{"formula": "Mn₃Pt₇", "sg": "#12", "xc": "r²SCAN", "net magnetic moment [μB/atom]": 0.0}
{"formula": "R-phase BiFeO₃", "lab value": "BiFeO3 (perovskite): saturation moment per atom 0.01 μB (in a saturating field, 5 K, weak ferromagnetism of canted antiferromagnet, epitaxial film, SQUID magnetometry)", "xc": "HSE06", "net magnetic moment [μB/atom]": 0.0}
{"formula": "Ba₂NiIr", "sg": "#38", "xc": "LDA", "net magnetic moment [μB/atom]": 0.0}
{"formula": "FeAlTiO₅", "sg": "#8", "xc": "r2SCAN+U", "net magnetic moment [μB/atom]": 0.0}
{"formula": "Ti4N", "sg": "C2/m", "xc": "r²SCAN", "net magnetic moment [μB/atom]": 0.0}
{"formula": "Sc2Rh3Sn", "sg": "P-3m1", "xc": "r²SCAN", "net magnetic moment [μB/atom]": 0.0}
{"formula": "HfTiN", "sg": "#129", "xc": "r²SCAN", "net magnetic moment [μB/atom]": 0.0}
{"formula": "TlLuTe₂", "sg": "#166", "xc": "r2SCAN+rVV10", "net magnetic moment [μB/atom]": 0.0}
{"formula": "WMo3", "sg": "Fm-3m", "xc": "r²SCAN", "net magnetic moment [μB/atom]": 0.0}
{"formula": "BaCu₂Al₃", "sg": "#191", "xc": "r2SCAN+rVV10", "net magnetic moment [μB/atom]": 0.0}
{"formula": "BaMg₂P₂", "sg": "#164", "xc": "r²SCAN", "net magnetic moment [μB/atom]": 0.0}
{"formula": "La2ThB6C3", "sg": "R-3m", "xc": "r²SCAN", "net magnetic moment [μB/atom]": 0.0}
{"formula": "Ti₃V₂O₉", "sg": "#15", "xc": "HSE06", "net magnetic moment [μB/atom]": 0.0}
{"formula": "Cu₈Ga₇SbO₁₆", "sg": "#1", "xc": "r²SCAN", "net magnetic moment [μB/atom]": 0.0}
{"formula": "Y₃In₅S₁₂", "sg": "#11", "xc": "r²SCAN", "net magnetic moment [μB/atom]": 0.0}
{"formula": "Cu₂CdSnSeS₃", "sg": "#8", "xc": "r²SCAN", "net magnetic moment [μB/atom]": 0.0}